DFT results

r2SCAN meta-GGA gives Rb3Ca(AsO4)2 in C2/m an electrons per atom (filled shells, O 2p) of 5.0 and a band centre from the valence band top (filled shells, O 2p) of -1.65 eV.